DFT results

defect complex of an oxygen vacancy and an added chlorine atom near the a-ZrO2/a-Al2O3 heterointerface, 0.1 Å into the amorphous Al2O3 from interface 1 / HSE06 (remark: one site in one model; this method missed its lab check) / A_iso(91Zr) of the atom with the highest spin population, q = 0: 19.6 MHz